{"formula": "delta-hafnium nitride", "case": "-3% uniaxial strain along [001]", "xc": "SevenNet-0 (machine-learned potential)", "remark": "without LO-TO splitting", "ω_max(Γ) [cm^-1]": 411}